DFT results

We ran r2SCAN on a neutral iron antisite on the silicon site (Fe_Si) in Nb5Fe4Si4 (I4/m) (26-atom cell) and found that its density of states within about 0.4 eV of the Fermi level is 0.636 states/eV per atom, its spin polarisation near the Fermi level is -6.78 %, its net spin moment of the cell is 20.04 μB and its largest spin moment on one atom is 2.517 μB.

We ran HSE06 on a (1 1 0)-oriented Ba2GaSn6 surface (Fm-3m) (14.4 Å film) and found that its computed band gap is 0.00 eV.